r2SCAN meta-GGA gives B2 PdAl in Pm-3m a ρ of 7.80 g cm⁻³, a decomposition energy (negative if stable) of 35 meV/atom, a cohesive energy (E_coh) of 4.74 eV per atom and a DOS at EF of 0.30 per eV per atom. In experiments on it, the density is 7.812 g/cm³ (cubic, phase stable above 1128 K, X-ray). r2SCAN meta-GGA gives Fe₂B₇ in Pbam a ρ of 4.83 g cm⁻³, a decomposition energy (negative if stable) of 15 meV/atom, a cohesive energy (E_coh) of 5.95 eV per atom and a DOS at EF of 0.17 per eV per atom. r2SCAN+rVV10 predicts that RbNa(OH)₂ in I4/mcm has a ρ of 3.09 g cm⁻³, a decomposition energy (negative if stable) of 17 meV/atom and a cohesive energy (E_coh) of 3.50 eV per atom. r2SCAN meta-GGA gives Ag₆CrF₁₂ in R-3 a ρ of 5.65 g cm⁻³, a decomposition energy (negative if stable) of -9 meV/atom, a cohesive energy (E_coh) of 3.30 eV per atom and a DOS at EF of 0.28 per eV per atom. r2SCAN meta-GGA predicts that TiCu₃ in Fm-3m (non-spin-polarized) has a ρ of 7.86 g cm⁻³, a cohesive energy (E_coh) of 4.16 eV per atom and a DOS at EF of 0.68 per eV per atom. r2SCAN meta-GGA predicts that NaCdAs in P4/nmm has a ρ of 4.94 g cm⁻³, a decomposition energy (negative if stable) of 24 meV/atom and a cohesive energy (E_coh) of 2.16 eV per atom. r2SCAN meta-GGA gives BaNiSn₃ in I4mm a ρ of 7.15 g cm⁻³, a decomposition energy (negative if stable) of 10 meV/atom, a cohesive energy (E_coh) of 3.79 eV per atom and a DOS at EF of 0.38 per eV per atom. r2SCAN meta-GGA predicts that K₂LiMnH₆ in P-3m1 has a ρ of 1.80 g cm⁻³, a decomposition energy (negative if stable) of -22 meV/atom and a cohesive energy (E_coh) of 2.34 eV per atom. r2SCAN meta-GGA predicts that Gd₅Au₂Te in I4/mcm has a ρ of 9.98 g cm⁻³, a decomposition energy (negative if stable) of 25 meV/atom, a cohesive energy (E_coh) of 4.49 eV per atom and a DOS at EF of 0.88 per eV per atom. r2SCAN meta-GGA gives HfNi5 in F-43m a ρ of 10.85 g cm⁻³, a decomposition energy (negative if stable) of 19 meV/atom, a cohesive energy (E_coh) of 5.25 eV per atom and a DOS at EF of 0.70 per eV per atom. r2SCAN meta-GGA gives Sc2(CN2)3 in R-3c a ρ of 2.35 g cm⁻³, a decomposition energy (negative if stable) of -67 meV/atom and a cohesive energy (E_coh) of 6.28 eV per atom. r2SCAN+rVV10 gives rhombohedral Al4C3 in R-3m a ρ of 2.99 g cm⁻³, a decomposition energy (negative if stable) of -225 meV/atom and a cohesive energy (E_coh) of 5.67 eV per atom. When it is measured, the density is 2.95 g/cm³ (D71). r2SCAN meta-GGA predicts that CuHg₂GaS₄ in I-42m has a ρ of 6.24 g cm⁻³, a decomposition energy (negative if stable) of 33 meV/atom and a cohesive energy (E_coh) of 2.88 eV per atom. r2SCAN meta-GGA gives Sc₃ZnGa₂ in P-3m1 a ρ of 5.08 g cm⁻³, a decomposition energy (negative if stable) of 22 meV/atom, a cohesive energy (E_coh) of 3.79 eV per atom and a DOS at EF of 0.52 per eV per atom. r2SCAN+rVV10 gives Mg₂OsH₄ in Cmcm a ρ of 5.74 g cm⁻³, a decomposition energy (negative if stable) of 3 meV/atom and a cohesive energy (E_coh) of 3.43 eV per atom. r2SCAN+rVV10 gives RbTe₄ in Pbcm a ρ of 4.90 g cm⁻³, a decomposition energy (negative if stable) of 47 meV/atom and a cohesive energy (E_coh) of 2.57 eV per atom. r2SCAN meta-GGA gives Eu2IrGa3 in P63/mmc a ρ of 9.85 g cm⁻³, a decomposition energy (negative if stable) of -22 meV/atom, a cohesive energy (E_coh) of 4.03 eV per atom and a DOS at EF of 0.81 per eV per atom. r2SCAN+rVV10 gives AgCdInSe₃ in Cm a ρ of 5.67 g cm⁻³, a decomposition energy (negative if stable) of 14 meV/atom and a cohesive energy (E_coh) of 3.10 eV per atom. r2SCAN meta-GGA gives Sr₃Cu₄Ge₄ in Immm a ρ of 5.84 g cm⁻³, a decomposition energy (negative if stable) of 30 meV/atom, a cohesive energy (E_coh) of 3.75 eV per atom and a DOS at EF of 0.40 per eV per atom. r2SCAN meta-GGA predicts that Na₅AgO₄F₂ in C2/m (non-spin-polarized) has a ρ of 3.57 g cm⁻³, a cohesive energy (E_coh) of 3.23 eV per atom and a DOS at EF of 1.705 per eV per atom. r2SCAN meta-GGA predicts that MnFe in Pmma has a ρ of 6.88 g cm⁻³, a decomposition energy (negative if stable) of 138 meV/atom, a cohesive energy (E_coh) of 3.81 eV per atom and a DOS at EF of 0.57 per eV per atom. r2SCAN+rVV10 gives LiAgGa₂Se₄ in I-4 a ρ of 4.99 g cm⁻³, a decomposition energy (negative if stable) of -1 meV/atom and a cohesive energy (E_coh) of 3.49 eV per atom. r2SCAN meta-GGA predicts that Sc4FeAl3 in P4/mmm has a ρ of 3.54 g cm⁻³, a decomposition energy (negative if stable) of 36 meV/atom, a cohesive energy (E_coh) of 4.31 eV per atom and a DOS at EF of 0.57 per eV per atom. r2SCAN meta-GGA gives La₂NiGa in Amm2 a ρ of 6.51 g cm⁻³, a decomposition energy (negative if stable) of 70 meV/atom, a cohesive energy (E_coh) of 4.26 eV per atom and a DOS at EF of 0.83 per eV per atom. r2SCAN meta-GGA predicts that cubic TiS₂ in Fd-3m has a ρ of 3.15 g cm⁻³, a decomposition energy (negative if stable) of 17 meV/atom, a cohesive energy (E_coh) of 5.01 eV per atom and a DOS at EF of 0.03 per eV per atom. In experiments on TiS2 (P-3m1), the density is 3.24 g/cm³ and the cohesive energy is 4.94 eV per atom (heats of formation). r2SCAN+rVV10 gives BaAs₂P in C2/m a ρ of 4.95 g cm⁻³, a decomposition energy (negative if stable) of 11 meV/atom and a cohesive energy (E_coh) of 3.78 eV per atom. r2SCAN meta-GGA predicts that τ-MnAl has a ρ of 4.90 g cm⁻³, a decomposition energy (negative if stable) of -66 meV/atom, a cohesive energy (E_coh) of 3.74 eV per atom and a DOS at EF of 0.36 per eV per atom. In the lab, MnAl (τ (L1_0), P4/mmm) shows a density of 5.2 g/cm³. r2SCAN meta-GGA predicts that rocksaline MgWN₂ has a ρ of 10.13 g cm⁻³, a decomposition energy (negative if stable) of -198 meV/atom and a cohesive energy (E_coh) of 5.89 eV per atom. r2SCAN meta-GGA predicts that CaTiTeO₆ in P312 has a ρ of 4.48 g cm⁻³, a decomposition energy (negative if stable) of -26 meV/atom and a cohesive energy (E_coh) of 5.34 eV per atom. r2SCAN+rVV10 gives Al₂VSe₄ in P-3m1 a ρ of 4.28 g cm⁻³, a decomposition energy (negative if stable) of 5 meV/atom and a cohesive energy (E_coh) of 4.33 eV per atom. r2SCAN+U predicts that BaNd₂NiO₅ in Immm has a ρ of 7.00 g cm⁻³ and a decomposition energy (negative if stable) of -9 meV/atom. r2SCAN+rVV10 predicts that SiP₂O₇ in P2₁/c has a ρ of 3.59 g cm⁻³, a decomposition energy (negative if stable) of 48 meV/atom and a cohesive energy (E_coh) of 5.69 eV per atom. Measurements on SiP2O7 (P21/c) find a density of 3.046 g/cm³ (AIII, monoclinic, single crystal, X-ray density, X-ray diffraction).